At the rev-vdW-DF2 with spin-orbit coupling level, single-layer SnS2 stacked on polar single-layer CuInP2Se6 (√3×√3 on 1×1 cells, rotated by 30°, the polar layer strained to fit, as the polar layer's dipole switches from away from SnS2 to toward it) (remark: not checked against measurements) shows a change in the SnS2 valence band edge measured from the polar layer's valence band edge of -0.250 eV and a change in the mean on-site electrostatic potential of SnS2 referenced to that of the polar layer of 0.248 V.